Computed values

Crystal & Space group & System & Method & Mean distance to the nearest neighbour [Å] & Mean distance from the Cu site to its 11 nearest neighbours [Å] \\
\hline
TiCu2Al4 & R-3m & on the lattice of TiPt2Al4 & DFT (r2SCAN) & 2.556 & 2.727 \\